Computed values

When an I dopant on a Se site (site 6 of 8) in monoclinic HfZrTa₂Se₈ [Cm, no. 8] (1 out of 16) is calculated with mBEEF (remark: doubtful: it includes the strain energy of another functional's geometry), the substitution energy E_sub is 0.29 eV.